Calculated properties

When HfV in P-6m2, #187 is calculated with PBEsol, the DOS near E_F (about ±0.2 eV) is 1.422 states/eV per atom, the ⟨v_F⟩ is 2.406 10⁵ m/s, the spin polarization ratio near the Fermi energy is 45.43 % and the maximum atom-resolved spin moment is 0.916 Bohr magnetons.
When Ti3IrSi4 in Pm (+1.6% biaxial strain in the (001) plane, other dimensions held) is calculated with PBEsol, the DOS near E_F (about ±0.2 eV) is 0.566 states/eV per atom, the E_strained − E_unstrained is 8.366 meV per atom and the average in-plane stress (tensile positive) is 5.984 GPa.
When MnVCS in P3m1, #156 (-1.2% (0001) biaxial strain) is calculated with PBEsol, the DOS near E_F (about ±0.2 eV) is 0.692 states/eV per atom, the spin polarization ratio near the Fermi energy is 17.23 %, the maximum atom-resolved spin moment is 1.919 Bohr magnetons, the E_strained − E_unstrained is 3.908 meV per atom and the average in-plane stress (tensile positive) is -4.744 GPa.
We ran PBE+D3(BJ) on VZr2S3Se3 in P3m1 and found that its DOS near E_F (about ±0.2 eV) is 0.256 states/eV per atom, its spin polarization ratio near the Fermi energy is 59.35 % and its maximum atom-resolved spin moment is 1.151 Bohr magnetons.
When simple cubic silicon (-2% (111) biaxial strain) is calculated with GFN1-xTB (tight binding), the DOS near E_F (about ±0.2 eV) is 0.605 states/eV per atom, the ⟨v_F⟩ is 8.175 10⁵ m/s, the E_strained − E_unstrained is 9.251 meV per atom and the average in-plane stress (tensile positive) is -4.203 GPa.
When AlBAsSb in R3m, #160 is calculated with LDA, the DOS near E_F (about ±0.2 eV) is 0.314 states/eV per atom.
We ran PBEsol on Ag2In2Si in Cm (at 4 GPa) and found that its DOS near E_F (about ±0.2 eV) is 0.353 states/eV per atom.
When CoAgCu6 in P4/mmm, #123 (-3% biaxial (001) strain at constant perpendicular cell length) is calculated with PBE (remark: doubtful), the DOS near E_F (about ±0.2 eV) is 0.590 states/eV per atom and the average in-plane stress (tensile positive) is -10.80 GPa.
We ran WC on IrNi2Cu2 in R-3m, #166 and found that its DOS near E_F (about ±0.2 eV) is 1.029 states/eV per atom.
When In3NPAs in P3m1, #156 (+0.75% [0001] uniaxial strain) is calculated with PBEsol, the DOS near E_F (about ±0.2 eV) is 0.131 states/eV per atom.
We ran PBEsol on LaIr2Si2 in P4/nmm (remark: doubtful) and found that its DOS near E_F (about ±0.2 eV) is 0.597 states/eV per atom.
When HfTiN2 in P4/mmm (+1% biaxial strain in the (100) plane) is calculated with PBEsol, the DOS near E_F (about ±0.2 eV) is 0.401 states/eV per atom, the ⟨v_F⟩ is 7.502 10⁵ m/s, the E_strained − E_unstrained is 3.814 meV per atom and the average in-plane stress (tensile positive) is 5.780 GPa.
We ran PBE on TaC in P63/mmc and found that its DOS near E_F (about ±0.2 eV) is 0.436 states/eV per atom.
We ran LDA on NiAgCu in I4mm, #107 (3 GPa) and found that its DOS near E_F (about ±0.2 eV) is 0.637 states/eV per atom and its ⟨v_F⟩ is 4.368 10⁵ m/s.
When copper monoselenide in P4/nmm, #129 is calculated with r²SCAN+D3(BJ), the DOS near E_F (about ±0.2 eV) is 0.678 states/eV per atom, the ⟨v_F⟩ is 4.692 10⁵ m/s and the energy relative to the P63/mmc phase is 49.35 meV per atom.
When potassium tetrafluoroargentate(II) in I4/mmm, #139 (+1.5% (110) biaxial strain) is calculated with PBEsol, the DOS near E_F (about ±0.2 eV) is 0.384 states/eV per atom, the E_strained − E_unstrained is 0.716 meV per atom and the average in-plane stress (tensile positive) is 0.609 GPa.